Formula; Symmetry; Case; Method; Remark; Result
wurtzite AlN with Y on 16.7% of the cation sites; -; (0001) film at -2% biaxial strain, one quasi-random Al40Y8N48 cell, lowest unconstrained path found for polarization reversal in 48 formula units; r2SCAN+rVV10; -; "transition-state cell volume normalized per cation site 22.77 Å³; c/a ratio at the saddle point 1.667; calculated band gap (at the transition state) 3.45 eV"
NiCl2(10-14) with one added NiCl2 unit; -; added Ni atom (originally bonded to 4 Cl) carrying 1 py (py = pyridine), 1.44 nm² cell; r2SCAN+rVV10; -; "Bader net atomic charge (NAC) of Ni 1.11 e; summed ligand Bader charge 0.16 e; outward atomic displacement of Ni 0.65 Å; shortest bond distance from the Ni atom to the surface 2.20 Å; CN of Ni to the surface (remaining bonds, excluding ligands) 3"
a 6-atom Au cluster on TiN(111), with a full layer of O in the places of the next N; -; unreacted with the surface; r2SCAN+rVV10; "this method missed its lab check; a larger cell may hold a lower, longer shape; an idealized termination"; energy of the heaped or upright form less the flat-lying form -0.07 eV
beta-gallium oxide; C2/m; vacancy on the O sublattice, on the O site with 3 Ga neighbours at a mean 1.91 Å, net spin 1 μB at charge +1 and 0 μB at charge 0, in a metastable form at charge 0; HISS + one-dimensional multiphonon theory with HSE06 coupling; "one charge is never the lowest (negative U); near or past the s-wave limit, so it only shows fast capture; such values missed their lab check badly, and real capture can be far faster"; σ_n (direct multiphonon, 300 K, q = +1) 6.9e-13 cm²